[r2SCAN+rVV10] RhK2RbCl6 (Pmmn): 4p orbital population per Rb atom (occupied states) = 6.0, VBM-referenced center of mass of the occupied Rb 4p partial DOS = -9.90 eV, 3p orbital population per K atom (occupied states) = 6.0, VBM-referenced center of mass of the occupied K 3p partial DOS = -12.47 eV, 4d orbital population per Rh atom (occupied states) = 7.6, VBM-referenced center of mass of the occupied Rh 4d partial DOS = -1.94 eV
[DFT-r2SCAN] OsMg2CaH8 (P-3m1): average volume per atom = 9.6 A^3/atom
[r2SCAN+U shifted to the HSE06 gap] PdMnSr2O6 (R-3m): refractive index at 589 nm (E ⊥ c) = 3.23, c-axis refractive index at 589 nm = 3.14
[DFT-r2SCAN] Pd6LaAs4 (P-6m2): reflectivity for light of wavelength 450 nm = 43 %, reflectivity for light of wavelength 550 nm = 43 %, reflectivity for light of wavelength 633 nm = 48 %, reflectivity for light of wavelength 650 nm = 50 %
[DFT-r2SCAN] Sn2PdBaGe (I4mm): ħω_p = 4.12 eV, rms electron group velocity at E_F = 7.48 ×10⁵ m/s, λ × ρ_0 = 22.7 ×10⁻¹⁶ Ω m², minimum unscreened plasma frequency = 3.59 eV, largest principal plasma frequency = 4.36 eV, electrical resistivity times electron mean free path (ρ·λ) for transport along the best axis = 21.1 ×10⁻¹⁶ Ω m²
[DFT-r2SCAN] Am2CN2Cl2 (C2/m): net magnetization = 2.00 μB/atom
[DFT-r2SCAN] GaAgBa (P213): zz component of the Ga electric-field-gradient tensor in its principal axis system = 6.41 ×10²¹ V/m², Ga-site field-gradient asymmetry parameter = 0.00, magnitude of e²qQ/h at the Ga site = 26.5 MHz, max. NQR freq. (Ga) = 13.3 MHz
[DFT-r2SCAN] Zn5Pd2Sc4 (P2/m): ρ × λ (worst axis) = 21.8 ×10⁻¹⁶ Ω m²